At the HSE03 level, the (110) GaSb-I surface (6.6 Å thick film) shows a conduction band minimum below the vacuum level of 4.33 eV. In experiments on it, the electron affinity is 4.06 eV (single crystal, (110) face, photoelectric threshold minus gap).
According to PBE, the (010) surface of AlH3 (space group Pnnm) (3.7 Å film) has a conduction band minimum below the vacuum level of 2.94 eV.
At the r2SCAN level, the (100) surface of ZrHf3O8 (space group Cmmm) (10.3 Å film) shows a conduction band minimum below the vacuum level of 4.15 eV.
At the LDA level, the (11-20) CdHg2Te3 surface (space group P3m1) (6.9 Å thick film) shows a conduction band minimum below the vacuum level of 4.10 eV.
According to HSE06@PBE, the (10-10) InGaS3 surface (space group R32) (3.7 Å thick film) has a conduction band minimum below the vacuum level of 4.12 eV.
According to AM05, the (101) Na4SSe surface (space group P4/mmm) (7.7 Å thick film) has a conduction band minimum below the vacuum level of 1.26 eV.
According to PBE0@PBE, a sheet of In3Al2GaS3Se3 (remark: doubtful) has a conduction band minimum below the vacuum level of 2.98 eV.
At the PBE0@PBE level, the (110) double perovskite Ba2YTaO6 surface (space group Fm-3m) (6.0 Å thick film) shows a conduction band minimum below the vacuum level of 2.19 eV.
At the optB88-vdW level, the (001) B1 PbTe surface (19.3 Å thick film) shows a conduction band minimum below the vacuum level of 3.89 eV. Experiment gives PbTe (Fm-3m) an electron affinity of 4.6 eV.
According to PBEsol, the (100) rutile SnO2 surface (9.5 Å thick film) has a conduction band minimum below the vacuum level of 6.51 eV. In experiments on SnO2 (P42/mnm), the electron affinity is 4.45 eV.
According to PBE, the (0001) surface of Rh2S3 (space group R-3c) (10.6 Å film) has a conduction band minimum below the vacuum level of 4.83 eV.
At the optB88-vdW level, a sheet of 2H-WTe2 (space group P63/mmc) (2 layers) shows a conduction band minimum below the vacuum level of 3.85 eV.